1. Mn<sub>2</sub>S<sub>4</sub>Ti (010) (C2/m, #12), 4.9 Å thin film: PBEsol+DMFT max. long-lived d moment (PM state) 3.773 Bohr magnetons, largest instantaneous d-shell magnetic moment 3.921 Bohr magnetons
2. Fe2PdAl2B2 (Cmmm), neutral B vacancy, 35-atom cell: PBEsol+DMFT max. long-lived d moment (PM state) 0.707 Bohr magnetons, largest instantaneous d-shell magnetic moment 1.776 Bohr magnetons